Calculated properties

reaction Ru(EtCp)2* + H* → Ru(EtCp)* + EtCpH* on Ru(10-15), EtCpH: 1-ethylcyclopentadiene
functional: harmonic transition-state theory on RPBE//rev-vdW-DF2
remark: the saddle is only one stage's, and another may be higher; DFT didn't follow the whole path
log10 of the forward rate constant in s⁻¹ at 200 °C, per site at unit coverages: 0.7
log10 of the forward rate constant in s⁻¹ at 300 °C, per site at unit coverages: 2.7
log10 of the forward rate constant in s⁻¹ at 400 °C, per site at unit coverages: 4.1
log10 of the reverse rate constant in s⁻¹ at 300 °C, per site at unit coverages: -14.9

reaction Mo(PhEt)2* → Mo(PhEt)* + PhEt* on Mo(110) precovered with 9.1 H per nm², 1.75 nm² cell, PhEt: ethylbenzene
functional: harmonic transition-state theory on RPBE//rev-vdW-DF2
remark: the path may rise further; only an estimate, as no saddle converged; may be too fast, as any rise to the separated fragments isn't counted; the reactant is unbound in this method, so this means little
log10 of the forward rate coefficient in s⁻¹ at 200 °C: 0.1
log10 of the forward rate coefficient in s⁻¹ at 300 °C: 2.2
log10 of the forward rate coefficient in s⁻¹ at 400 °C: 3.8